Simulation summary

SiH2F(ads) on Mo(111) by RPBE//rev-vdW-DF2 (remark: the same calculation in rev-vdW-DF2 missed its lab check) → energy of formation from HF(g), SiH4(g) and H2(g) -2.87 eV
NH2 adsorbed on Ru(0001) precovered with 5.9 NH per nm², 1.02 nm² cell by r²SCAN+rVV10//rev-vdW-DF2 (remark: the same calculation in rev-vdW-DF2 missed its lab check on clean surfaces; the layer rearranges into a lower form than its reference) → E_form using NH3 gas and H2 gas as references -0.63 eV, adsorption energy difference from the bare surface (positive if weaker) 0.18 eV